Computed values

r2SCAN+D3(BJ) gives Ga2InTeSe2 (P1) an a-axis lattice constant of 3.939 angstrom, a b of 8.708 angstrom and a lattice parameter c of 10.44 angstrom.
DFT-r2SCAN predicts that Y2Zn2In (P4/mbm) has an a-axis lattice constant of 7.205 angstrom and a lattice parameter c of 4.368 angstrom.